{"compound": "Na2LaBiS4", "space_group": "P2/m", "system": "[100] axis strained uniaxially by +1.5%", "method": "r²SCAN", "volume [Å³/atom]": 24.9}
{"compound": "Ag2AlGaSe2Te2", "space_group": "C2", "method": "PET-MAD-S 1.6 (machine-learned potential)", "volume [Å³/atom]": 27.6}